First-principles data

When the aqueous oxidation of the Si-H bond of Si(OSiH3)2(SiH3)-H (a cluster model of silicon's native oxide) by peracetic acid with HF (3 further explicit waters, etchant at 1 mol/L, its parts already together, multistep oxidation) is calculated with LC-ωPBE-D3(BJ)/SMD//B3LYP-D4 (remark: this method missed its lab check), the Gibbs free energy of activation ΔG‡ at 25 °C for the greatest climb from the reactants or any previously reached minimum is 116.6 kJ mol⁻¹ and the base-10 logarithm of the per-bond Eyring rate in s⁻¹ at 25 °C and a pre-associated etchant concentration of 1 mol L⁻¹ is -7.6.